Simulation summary

Sc3Ag2 (I4/mmm) by PBEsol → computed energy band gap 0.00 eV
Au₅Pt (P6̄2m) by HSE06 (remark: doubtful: it includes the strain energy of another functional's geometry) → formation energy 0.03 eV atom⁻¹
Al₂NbZr₃C₂ (P6̄m2) by MACE-MPA-0 (machine-learned potential) → G_Hill 80.70 GPa, VRH-averaged elastic modulus E 201.8 GPa, max. Γ phonon freq. (computed cell) 495.5 cm^-1, relative energy E_rel (reference: P3m1 ordering) 0.546 meV/atom, Poisson's ratio from the Hill-averaged bulk and shear moduli 0.250, polycrystalline longitudinal elastic wave velocity v_l 6.603 km s⁻¹
Mg2Hg3Zn2Te7 (R3m), -2.25% biaxial strain in the (10-10) plane, other dimensions held by PBEsol → energy difference ΔE with respect to the unstrained lattice 10.61 meV/atom, avg. in-plane stress (+ = tension) -2.403 GPa
C₁₂H₁₀P₂Te₂ (P1), at 6 GPa by r²SCAN+D3(BJ) → conduction-band effective mass 2.13 m_0
GaScYN₃ (Imm2) by PBEsol (remark: without LO-TO splitting) → highest phonon wavenumber at q = 0 (without LO–TO splitting) 579 cm^-1
In₇CdBa₂ (P4̄m2) by PET-OMAD-S (machine-learned potential) → formation energy -0.39 eV atom⁻¹
ReKBr₆ (R3̄), -3% biaxial strain in the (0001) plane, other dimensions held by OFR2 → computed energy band gap 0.00 eV